Simulation summary

When monoclinic CuAlTeS (Cc, no. 9) is calculated with r2SCAN, the powder SHG coefficient is 13.8 pm/V, the largest nonlinear optical coefficient d with fundamental and second harmonic polarised in the same direction is 22.7 pm/V and the Miller's delta is 0.050 pm/V. We ran r2SCAN on tetragonal Cu<sub>2</sub>AlBS<sub>4</sub> (I-4, no. 82) and found that its powder SHG coefficient is 5.55 pm/V and its largest nonlinear optical coefficient d with fundamental and second harmonic polarised in the same direction is 7.58 pm/V. When tetragonal MgAl<sub>2</sub>SiN<sub>4</sub> (I-42m, no. 121) is calculated with r2SCAN, the powder SHG coefficient is 0.27 pm/V, the largest nonlinear optical coefficient d with fundamental and second harmonic polarised in the same direction is 0.36 pm/V and the Miller's delta is 0.008 pm/V. We ran r2SCAN on C5A3 (pentacalcium trialuminate) and found that its powder SHG coefficient is 0.08 pm/V, its largest nonlinear optical coefficient d with fundamental and second harmonic polarised in the same direction is 0.13 pm/V and its Miller's delta is 0.011 pm/V. We ran r2SCAN on monoclinic InAl<sub>3</sub>N<sub>4</sub> (Cm, no. 8) and found that its powder SHG coefficient is 1.62 pm/V and its largest nonlinear optical coefficient d with fundamental and second harmonic polarised in the same direction is 2.34 pm/V. We ran r2SCAN on orthorhombic SrCaAl<sub>4</sub>O<sub>8</sub> (Imm2, no. 44) and found that its powder SHG coefficient is 0.42 pm/V, its largest nonlinear optical coefficient d with fundamental and second harmonic polarised in the same direction is 0.50 pm/V and its Miller's delta is 0.065 pm/V. We ran r2SCAN on zinc blende beryllium polonide and found that its powder SHG coefficient is 4.30 pm/V, its largest nonlinear optical coefficient d with fundamental and second harmonic polarised in the same direction is 5.88 pm/V and its Miller's delta is 0.011 pm/V. When trigonal Ba<sub>3</sub>Si<sub>6</sub>O<sub>9</sub>N<sub>4</sub> (P3, no. 143) is calculated with r2SCAN, the powder SHG coefficient is 0.33 pm/V, the largest nonlinear optical coefficient d with fundamental and second harmonic polarised in the same direction is 0.48 pm/V and the Miller's delta is 0.034 pm/V. When tetragonal C4A3$ (I-4, no. 82) is calculated with r2SCAN, the powder SHG coefficient is 0.24 pm/V, the largest nonlinear optical coefficient d with fundamental and second harmonic polarised in the same direction is 0.33 pm/V and the Miller's delta is 0.074 pm/V. We ran r2SCAN on cubic Be<sub>4</sub>TeO<sub>7</sub> (F-43m, no. 216) and found that its powder SHG coefficient is 0.10 pm/V, its largest nonlinear optical coefficient d with fundamental and second harmonic polarised in the same direction is 0.14 pm/V and its Miller's delta is 0.011 pm/V. We ran r2SCAN on orthorhombic aluminum monoxycarbide (Pna2<sub>1</sub>, no. 33) and found that its powder SHG coefficient is 1.52 pm/V. We ran r2SCAN on α-silicon nitride and found that its powder SHG coefficient is 0.49 pm/V, its largest nonlinear optical coefficient d with fundamental and second harmonic polarised in the same direction is 0.69 pm/V and its Miller's delta is 0.017 pm/V. When tetragonal S12A7 (I-4, no. 82) is calculated with r2SCAN, the powder SHG coefficient is 0.21 pm/V.